Simulation summary

HSE06@PBE gives NaBiO2 in C2/c (-1.5% [001] uniaxial strain) a calculated lowest direct bandgap of 2.029 eV. PBE gives InGa2Al3N6 in Cm ([010]–[100] shear strain: +6.75%) a mean distance to the closest neighbouring atom of 1.935 Å, a minimum first-shell distance around In of 2.099 Å and a maximum distance from In to its first-shell neighbors of 2.153 Å.